HSE06 at r²SCAN's lattice gives N on O's site next to Si on Zr's site in monoclinic ZrO2 [P21/c] (charge +2, at a 3-fold site of O, C1 symmetry, local vibrational mode: the only one, mainly a stretch of O-N) (remark: its lab check passed, but had no case like this) a wave number within the harmonic approximation of 1138 cm⁻¹. r²SCAN ΔSCF gives a Ga atom (neighbours O at 1.84, 1.89 and 1.92 Å; H at 1.52 Å; nearest metal Zn at 2.87 Å; 1.52 Å from the defect) at an O vacancy holding two H (charge 0; as two H on metals; the missing O was bonded to 3 Ga; nearest metals Ga at 1.9 Å, Ga at 2.1 Å, Ga at 2.6 Å, Ga at 3.0 Å and Ga at 3.4 Å) in amorphous Ga-Zn-O with Ga:Zn = 5:1 (remark: not checked against measurements; a learned potential made the glass) a ΔE_B(Ga 2p) with respect to the pristine-film Ga average of -0.20 eV. ωB97X-D3(BJ) gives the vapor-phase abstraction reaction of Al(C2H5)3 with fluorine atoms producing Al(CH3CH)(C2H5)2 and HF a S(TS) − S(separated reactants) at 298 K and 1 bar on the doublet spin surface of -107.2 J/(mol K) and a zero-point energy correction to the activation enthalpy from separated reactants (doublet pathway) of -3.5 kJ mol⁻¹. PBE0-D3(BJ)/SMD//B3LYP-D4 predicts that the aqueous cleavage of the Si-N bond of Si(CH2SiH3)(OH)2-NHSiH3 (a cluster model of SiCN) by OH⁻ with N(CH3)4⁺ (3 further explicit waters, etchant at 1 mol/L, its parts already together, associative path) (remark: this method missed its lab check) has a reactant-complex free energy at 25 °C, referenced to the free reactants of -15.4 kJ mol⁻¹, a relative Gibbs energy of TS1 (Si-O formation, 25 °C, separated reactants taken as zero) of 48.1 kJ mol⁻¹, a ΔG of the first intermediate (adduct) vs. separated reactants at 25 °C of 25.5 kJ mol⁻¹, a relative free energy of the second transition structure (H transfer) at 25 °C, with the sum of the isolated reactants set to zero of 50.8 kJ mol⁻¹, a free energy of intermediate 2 (an adduct) with respect to the isolated reactants at 25 °C of 47.9 kJ mol⁻¹ and a ΔG(separated reactants → Si-N cleavage TS3) at 25 °C of 55.8 kJ mol⁻¹. B3LYP-D4/C-PCM with 12 explicit outer waters predicts that [Ga(NO3)3(H2O)3] in water (octahedral, singlet, ligand bound by 3 O; ligand, in any protonation state: nitrate) has an average distance between Ga and the ligand's coordinating O of 2.029 Å, a d_avg(Ga–OH₂) of 1.973 Å, a number of H-bonds donated to outer-shell waters of 5 and a hydrogen-bond number N_HB (donor: outer waters, acceptor: solute) of 7. DLPNO-CCSD(T)/CBS//B3LYP-D4 plus ωB97M-V/SMD solvation predicts that nucleophilic cleavage of the Si–Br bond in Si(SiH3)3–Br (a cluster model for Si following a halogen etch) by the F⁻ anion in aqueous media (1 additional explicit water molecule(s), etchant 1 mol/L, associative pathway) (remark: this method missed its lab check; no saddle was found, so a constrained structure stands in for it; in ωB97M-V/SMD it lies below a neighboring minimum, so is no barrier from that side; with so few waters the separated reactants lie too high, so the etchant seems too reactive) has a relative Gibbs energy of TS1 (Si-F formation, 25 °C, separated reactants taken as zero) of 23.0 kJ mol⁻¹. r²SCAN (VASP) gives magnesium on a cadmium site at an I2-type (0001) stacking fault in hexagonal cadmium(II) selenide (CdSe) [P63mc, No. 186] (charge state 0) (remark: not checked against measurements) a segregation energy at the site closest to the fault plane (negative = bound) of 0.006 eV and a minimum segregation energy among sites near the fault, negative if attractive of 0.002 eV. r²SCAN+rVV10 gives a bilayer of BiTeBr (Te-Bi-Br from the bottom) in AbC BcA stacking (atomic planes listed from the bottom, A/B/C for anions and a/b/c for cations) (remark: not checked against measurements) a ΔE_stack vs. AbC AbC of 4.77 meV per unit cell, an electrostatic potential offset between vacuum plateaus (top minus bottom) of -1574.8 mV and a net number of electrons transferred per unit area from the lower layer to the upper layer of -0.91 ×10¹² cm⁻². r²SCAN+rVV10 gives an N vacancy in the interfacial region of the h-BN/ML-WSe2 stack (5.1 Å into the h-BN from interface 1, at a site bonded to 3 B, Fermi level at the VBM of monolayer WSe2, against N2 molecules) (remark: one site in one model; not checked against measurements) a ΔE_f, charge state 0 of 8.00 eV. DD-PBE0 on HSE06 geometries gives a complex of zinc-site silver and zinc-site magnesium (Ag_Zn–Mg_Zn) in wurtzite zinc monoxide [P63mc, No. 186] (charge +1, spin 1, about C1 symmetry, nucleus: Zn with 4 O at 1.95 to 2.01 Å, 3.41 Å from the atom with the most spin) a ⁶⁷Zn quadrupolar coupling constant C_Q of 11.4 MHz and a net spin within the atom's Voronoi cell of 0.005 electrons. a collision-limit estimate on ωB97M(2)//PBE0-D3(BJ) with Lindemann falloff predicts that the gas-phase reaction NbCp(CO)4 → NbCp(CO)3 + CO (remark: not checked against measurements; a ground state's spin is unsure; the products need a change of spin) has a lg(k_upper / s⁻¹) at 300 °C, 100 Pa of N2 of 1.6. r²SCAN with HSE06 band edges gives zinc in an interstitial position (Zn_i) in magnesium aluminium oxide spinel (using elemental reference phases for the atomic chemical potentials) (remark: a lower state may be missing; not checked against measurements) a formation energy for E_F in the middle of the band gap of 3.79 eV and a ground-state defect charge for E_F − E_V = E_g/2 of 2 e. r²SCAN gives La on Mo's site in Mo3Al [Pm-3n] (rich limits set by the pure elements or spontaneous vacancies, ignoring other compounds) (remark: not checked against measurements) a La impurity formation energy in the Mo-rich limit, referenced to bulk La of 4.06 eV and a La impurity formation energy in the Al-rich limit, referenced to bulk La of 3.72 eV. PBEsol ΔSCF on r²SCAN+rVV10 geometries gives a surface Ti atom (bonded to H and 5 N; 0.1 Å above the adsorbate-free surface's top heavy atom) beside the adsorbed product of the step MeOH → OMe* + H* (MeOH dissociates at a bond to H) on clean (100) surface of TiN (adsorption density 0.86 nm⁻²) (remark: its lab check passed, but had no case like this; the program warned about the relaxation's electronic state; its calibration, in a metal, may not carry over; the product may have lower forms) a binding energy of the Ti 2p3/2 photoemission line (zero at the Fermi level, calibrated using one measured line) of 454.91 eV. RPBE//r²SCAN+rVV10 gives the etch step (*N)2SiF2 + CH3F(g) → (*N)SiF3 + *N(CH3) (CH3F breaking the Si-N back bond; once the site has reacted with 1 HF; the site also has a dative bond to *NH2) on β-Si3N4(0001) with F and NH coverages of 6.0 and 6.0 nm⁻² (simulation cell of 1.50 nm²) (remark: not checked against measurements; other bonds change too) a reaction energy E_rxn of product formation at the best site located, referenced to infinitely separated reactants of 1.02 eV. ωB97X-D3(BJ) gives the precursor complex in the gas-phase ligand metathesis of Nb(CH3)3Cl2 with BH3 giving NbH(CH3)2Cl2 and BH2CH3 (2S+1 = 1) a distance between the B and C atoms that become bonded in the reaction of 3.05 Å and a B-C MBO (bond formed on reaction) of 0.00. HSE06 on r²SCAN geometries predicts that ZnO (P63mc) with Ta on 6.25% of the Zn sites (2.6×10²¹ cm⁻³) (periodic array of neutral dopants, at the undoped r2SCAN lattice, site symmetry 1, no spin-orbit coupling) (remark: not checked against measurements; the host is distorted throughout the cell; another form is close in energy, and other methods may prefer it; its carriers are neither clearly free nor bound) has a mean E − E_VBM of the Ta d level in the CB of 5.60 eV, a lowest energy of the tantalum d level in the conduction band, referenced to the top of the valence band of 4.64 eV, an upper edge of the Ta d level in the conduction band relative to the VBM of 6.62 eV, a proportion of states occupied in the conduction-band Ta d level of 0.0 % and a projection of the conduction-band Ta d level onto the Ta atom of 50 %. HSE06 on r²SCAN geometries gives a Ga atom (bonded to 4 O at 1.79 to 1.94 Å) in amorphous indium gallium zinc oxide with an atomic ratio of In:Ga:Zn = 1:1:4 (defect-free, melt-quenched sample 6) (remark: such values missed their lab check; a learned potential made the glass) a ⁷¹Ga quadrupolar coupling constant C_Q of -30.4 MHz. PBE0-D3(BJ)/SMD//B3LYP-D4 gives HF-mediated Si–N bond cleavage in the Si(NH2)3-NH2 cluster model of SiN_x in water (1 additional explicit water molecule(s), etchant 1 mol/L, associative pathway) (remark: this method missed its lab check; the change with temperature is unreliable; ωB97M-V's Si-N barriers are far below those from measured etch rates) a lg(k/s⁻¹) per bond from Eyring theory at 80 °C and c(etchant) = 1 mol/L of 9.3. RPBE at r²SCAN's lattice predicts that a complex of indium-site titanium and interstitial oxygen (Ti_In–O_i) in bixbyite diindium trioxide (charge +2, C1 symmetry, local vibrational mode: the only one found about its light atoms, mainly a stretch of O-O) (remark: its lab check passed, but had no case like this; further local modes may be missing) has a wave number within the harmonic approximation of 986 cm⁻¹. LAK ΔSCF on r²SCAN geometries predicts that an O atom (neighbours Ga at 1.87 Å (which has 4 O), Zn at 2.08 Å (4 O), In at 2.18 Å (6 O), In at 2.40 Å (6 O); 2.6 Å from the defect) at an O vacancy (charge +2; the missing O was bonded to 1 In and 2 Ga; nearest metals In at 2.4 Å, Ga at 2.4 Å, Zn at 2.7 Å, Zn at 2.8 Å and Zn at 3.0 Å) in amorphous indium gallium zinc oxide with an atomic ratio of In:Ga:Zn = 1:2:1 (remark: not checked against measurements; a learned potential made the glass; without the cell's charged background, about 0.2 eV higher per unit of positive charge) has a ΔE_B(O 1s) with respect to the pristine-film O average of 0.07 eV. optB88-vdW//rev-vdW-DF2 gives Ru(dmbd)(CO)3* → Ru(CH3C(CH)C(CH2)CH3)(CO)3* + H* on Ru(10-15) with 5.9 CO nm⁻² preadsorbed (1.69 nm² cell, dmbd: 2,3-dimethylbutadiene) (remark: the same calculation in rev-vdW-DF2 missed its lab check on clean surfaces' barriers; any barrier to entering the layer is left out) a TS energy vs. gas-phase reactant of -3.52 eV. optB88-vdW//rev-vdW-DF2 gives the N(CH3)2-elimination step of adsorbed Mo((CH3)3CN)2(N(CH3)2)2 on Mo(110) at an Zn areal density of 14.3 nm⁻², yielding Mo((CH3)3CN)2(N(CH3)2)* and N(CH3)2* (in-plane cell area 1.75 nm²) (remark: the same calculation in rev-vdW-DF2 missed its lab check on clean surfaces' barriers; DFT didn't follow the whole path) a forward activation barrier from the adsorbed reactant of 0.70 eV and a TS energy vs. gas-phase reactant of -0.74 eV. r²SCAN on r²SCAN+rVV10 geometries predicts that one HCl molecule in a-TiSi2O6 (lowest-energy solute site in one amorphous cell, centred 2.96 Å from the nearest atom of the solute-free host, minimum solute–host separation r(H–O) = 2.02 Å) (remark: not checked against measurements; a learned potential made the glass; for the intact gas, which may also react with the glass) has a solution energy (relative to the free gas, negative if bound) of -0.20 eV.